First-principles data

crystal; symmetry; system; theory; remark; result
Pb2CdS3; Immm; +1.5% biaxial strain in the (001) plane; DFT-r2SCAN; without LO-TO splitting; highest phonon wavenumber at q = 0 (without LO–TO splitting) 233 cm⁻¹
Sr4O3; P-43m; -; LAK; -; calculated VBM–CBM gap 0.74 eV
BaSn2Te3; P-3m1; -; MACE-MPA-0 (machine-learned potential); -; E_form -0.76 eV per atom
RbKNaAs; P63mc; on the lattice of RbKNaSb; DFT-HSE06; -; lowest zone-centre optic mode frequency (negative when imaginary) 41.68 cm⁻¹